Calculations on InSb3S6 [P21/m, monoclinic] with r²SCAN+rVV10 yield a mean Bader charge (In) of 1.35 e, a mean Bader charge (Sb) of 1.27 e and a mean Bader charge (S) of -0.86 e.